DFT results

Task: estimate the r²SCAN result for an O atom (bonded to 4 Zn; to 5 Zn without the defect; 2.78 Å from the defect) at interstitial H (charge -1; as a hydroxyl; nearest metals Ga at 2.4 Å, Zn at 2.5 Å, Ga at 2.7 Å, In at 2.9 Å and Zn at 3.0 Å) in underdense amorphous InGaZnO$_{4}$ of density 5.53 g/cm³ (remark: such values missed their lab check; a learned potential made the glass; metals trap two of the electrons, and in HSE06 such forms are almost never as stable as charge +1; includes a lasting rearrangement of the glass).
Answer: nuclear quadrupole coupling constant C_Q of ¹⁷O -2.78 MHz and quadrupole asymmetry parameter η 0.38